Calculations on the nitrogen-magnesium pair (N$_{O}$–Mg$_{Zr}$) in monoclinic ZrO$_2$ (P2$_1$/c, No. 14) (charge +2, spin 1/2, on the O site with 3 Zr at a mean 2.09 Å, about C1 symmetry, nucleus: Zr with 7 O at 2.05 to 2.29 Å, 3.09 Å from the atom with the most spin) with r2SCAN on HSE06 geometries (remark: the isotropic part lacks core polarization; in a test radical the isotropic part was over 25% off the all-electron value) yield an anisotropic component (A∥ − A$_{iso}$)/2 of the ⁹¹Zr hyperfine tensor of -3.14 MHz.

With PBEsol on HSE06 geometries, we obtain for La on Zr's site next to Y on Zr's site in HfZrO4 (Pc) (polar orthorhombic phase, Hf and Zr in alternate (001) planes, charge -1, spin 1/2, about C1 symmetry, nucleus: Zr with 7 O at 2.05 to 2.21 Å, 3.11 Å from the atom with the most spin) (remark: this charge is never the stable one; the isotropic part lacks core polarization) an anisotropic component (A∥ − A$_{iso}$)/2 of the ⁹¹Zr hyperfine tensor of 0.17 MHz.